Compound; Space group; System; Functional; Remark; Result
AlGa3Ag; P6_3mc, #186; V(Ga)^0 center (next to 3 Al and 9 Ga), 40-atom supercell; TM; -; density of states within about 0.4 eV of the Fermi energy 0.355 states/eV per atom
Zn2Cu2Rh2ZrHf; C222, #21; -; r2SCAN meta-GGA; -; "density of states within about 0.4 eV of the Fermi energy 0.507 states/eV per atom; mixing energy relative to HfRhCuZn and ZrRhCuZn in the I-4m2 structure 0.402 meV/atom"
Ca2SrBa9; P4/mmm, #123; Sr(Ba)^0 center (site 2 of 4), 24-atom supercell; r2SCAN meta-GGA; -; density of states within about 0.4 eV of the Fermi energy 1.406 states/eV per atom
Mg3Rh3In; R-3m; -; DFT (PBEsol); -; "density of states within about 0.4 eV of the Fermi energy 0.304 states/eV per atom; G_Hill 62.47 GPa; modulus of elasticity (Hill average) 158.5 GPa; C11 211.1 GPa; C12 79.38 GPa; C13 68.25 GPa"
IrBa8O2; P-1, #2; C(i)^0 center, 33-atom supercell; r2SCAN meta-GGA; -; density of states within about 0.4 eV of the Fermi energy 0.858 states/eV per atom
Fe6CaGe6; P6/mmm, #191; -; HSE06 hybrid DFT; doubtful: the run may have ended in a false, metastable or unconverged electronic or spin state; "density of states within about 0.4 eV of the Fermi energy 0.223 states/eV per atom; maximum local spin moment 2.812 μ_B"
Ga5Ba5Si; P-6m2, #187; -; N12; -; density of states within about 0.4 eV of the Fermi energy 0.454 states/eV per atom
Al8NbPt6; Cm, #8; near pair; r²SCAN+SOC; -; density of states within about 0.4 eV of the Fermi energy 0.314 states/eV per atom
Ga3RuSc3Ge2; P31m, #157; -; SG4; -; density of states within about 0.4 eV of the Fermi energy 0.332 states/eV per atom
Al3ZnTi2; P2/m, #10; -; DFT (PBEsol); -; density of states within about 0.4 eV of the Fermi energy 0.514 states/eV per atom
W3TaS5Se3; Pm, #6; -; r²SCAN+SOC; -; density of states within about 0.4 eV of the Fermi energy 0.202 states/eV per atom
Zn3Ti3N; Fd-3m, #227; Cu(Zn) center (12-fold site), 1/12 substitution; r2SCAN meta-GGA; -; density of states within about 0.4 eV of the Fermi energy 0.694 states/eV per atom
CoAgCu5; P1; Pd substituting for Cu (next to 1 Ag, 1 Co and 10 Cu), 1 in 20; DFT (PBEsol); -; "density of states within about 0.4 eV of the Fermi energy 0.669 states/eV per atom; total magnetization of the cell 0.086 μ_B; maximum local spin moment 1.596 μ_B"
InMo5V6; Immm, #71; -; DFT (PBEsol); -; "density of states within about 0.4 eV of the Fermi energy 0.802 states/eV per atom; G_Hill 73.03 GPa; modulus of elasticity (Hill average) 197.3 GPa; largest normal-mode wavenumber at the simulation cell's Brillouin-zone center 307.4 cm⁻¹; Hill-averaged Poisson ratio 0.351; speed of sound (longitudinal, polycrystalline) 6.062 km/s"
InLa2Ge; Amm2, #38; V(La)^0 center (next to 4 Ge and 3 In), 28-atom supercell; DFT (PBEsol); -; density of states within about 0.4 eV of the Fermi energy 0.870 states/eV per atom
NbAuAl2; P4/mmm; neutral Al vacancy, 32-atom cell; r²SCAN+SOC; -; density of states within about 0.4 eV of the Fermi energy 0.395 states/eV per atom
Mg4Rh3Ni; R-3m; Zn substituting for Mg (next to 3 Ni and 5 Rh), 1 in 16; N12; -; density of states within about 0.4 eV of the Fermi energy 0.597 states/eV per atom
RuBa2LiO6; Fm-3m, #225; Cu(Li) center, 1/4 substitution; DFT (PBEsol); -; "density of states within about 0.4 eV of the Fermi energy 0.583 states/eV per atom; spin polarization near EF 11.31 %; total magnetization of the cell 2.406 μ_B; maximum local spin moment 0.372 μ_B"
UOS; P4/nmm, #129; -; SCAN+rVV10; doubtful; "density of states within about 0.4 eV of the Fermi energy 1.705 states/eV per atom; spin polarization near EF 97.68 %"
MoTi4; P-1, #2; V(Ti)^0 center (next to 4 Mo and 10 Ti), 30-atom supercell; r2SCAN meta-GGA; -; density of states within about 0.4 eV of the Fermi energy 1.284 states/eV per atom
AuCu3Zn4; P4/mmm; -; HSE06 hybrid DFT; -; density of states within about 0.4 eV of the Fermi energy 0.205 states/eV per atom
MoWTi2Te8; Pmm2, #25; Li(i)^0 center, 24-atom supercell; HSE06 hybrid DFT; -; density of states within about 0.4 eV of the Fermi energy 0.303 states/eV per atom
Ag5Pd; Cmmm, #65; Co(Pd) center, 1/6 substitution; r2SCAN meta-GGA; -; "density of states within about 0.4 eV of the Fermi energy 0.275 states/eV per atom; spin polarization near EF -2.61 %; total magnetization of the cell 2.02 μ_B; maximum local spin moment 2.049 μ_B"
VInSe2; P-6m2, #187; Cd(In) center, 1/9 substitution; HSE06 hybrid DFT; -; density of states within about 0.4 eV of the Fermi energy 0.426 states/eV per atom
MoTa4S3Se7; Cm, #8; Sb(S) center (site 1 of 3), 1/9 substitution; rVV10; -; density of states within about 0.4 eV of the Fermi energy 0.580 states/eV per atom
La3Sn4Bi; I4/mcm; Ga substituting for Sn, 1 in 16; HSE12s; -; density of states within about 0.4 eV of the Fermi energy 0.468 states/eV per atom
InGa3N2As2; Pm; neutral In-on-As antisite (next to 3 Ga and 1 In), 32-atom cell; DFT-LDA; -; density of states within about 0.4 eV of the Fermi energy 0.169 states/eV per atom
SnLaMg; P6_3/mmc, #194; In(Mg) center, 1/12 substitution; optB88-vdW; -; density of states within about 0.4 eV of the Fermi energy 0.582 states/eV per atom
Si8CGe7; Cm, #8; H(i)^0 center, 32-atom supercell; DFT (PBEsol); -; density of states within about 0.4 eV of the Fermi energy 0.127 states/eV per atom
Ba6PtAu2P; R3; neutral Au-on-P antisite, 40-atom cell; DFT (PBEsol); -; density of states within about 0.4 eV of the Fermi energy 0.712 states/eV per atom
InCu6Si; Pmm2, #25; H(i)^0 center, 32-atom supercell; r2SCAN meta-GGA; -; density of states within about 0.4 eV of the Fermi energy 0.257 states/eV per atom
Sc3RhPt3; R-3; Fe substituting for Rh (14-fold site), 1 in 4; r²SCAN+rVV10; -; "density of states within about 0.4 eV of the Fermi energy 0.543 states/eV per atom; spin polarization near EF -4.49 %; total magnetization of the cell 3.639 μ_B; maximum local spin moment 3.423 μ_B"